First-principles data

We ran DFT (r2SCAN) on CoAu2Zn5 [I4/mmm] and found that its magnitude of ms(Co) with SOC is 1.68 μ_B.
We ran r2SCAN+rVV10 on In2VTe4 [P-3m1] and found that its magnitude of ms(V) with SOC is 2.60 μ_B.
When BaMg2PtGa [P4/mmm] is calculated with DFT (r2SCAN), the magnitude of ms(Ba) with SOC is 0.18 μ_B and the total spin moment M_spin with spin–orbit coupling (SOC) is 0.89 μB per formula unit.
We ran r2SCAN+U on Ac2NiScO6 [C2/m] and found that its magnitude of ms(Ni) with SOC is 0.97 μ_B.
When PuAgSn [P63/mmc] is calculated with DFT (r2SCAN), the magnitude of ms(Pu) with SOC is 5.09 μ_B and the total spin moment M_spin with spin–orbit coupling (SOC) is 5.56 μB per formula unit.
When TlRuOsO6 [Ima2] is calculated with DFT (r2SCAN), the magnitude of ms(Ru) with SOC is 1.05 μ_B and the magnitude of ms(Os) with SOC is 0.48 μ_B.
When Ta2VTe2Se4 [P3m1] is calculated with r2SCAN+rVV10, the magnitude of ms(Ta) with SOC is 0.32 μ_B, the magnitude of ms(V) with SOC is 1.18 μ_B and the total spin moment M_spin with spin–orbit coupling (SOC) is 2.26 μB per formula unit.
When MnTe [Pnma] is calculated with r2SCAN+rVV10, the magnitude of ms(Mn) with SOC is 4.27 μ_B.
When Cs3KPu2Br9 [C2/m] is calculated with r2SCAN+rVV10, the magnitude of ms(Pu) with SOC is 4.99 μ_B.
When Ce2PuI6 [C2/m] is calculated with r2SCAN+rVV10, the magnitude of ms(Ce) with SOC is 1.48 μ_B, the magnitude of ms(Pu) with SOC is 5.27 μ_B and the total spin moment M_spin with spin–orbit coupling (SOC) is 9.83 μB per formula unit.
We ran DFT (r2SCAN) on Sc3PuS6 [P21/m] and found that its magnitude of ms(Pu) with SOC is 4.54 μ_B.
We ran r2SCAN+U on CaAc2NpO6 [P21/c] and found that its magnitude of ms(Np) with SOC is 2.46 μ_B and its total spin moment M_spin with spin–orbit coupling (SOC) is 2.87 μB per formula unit.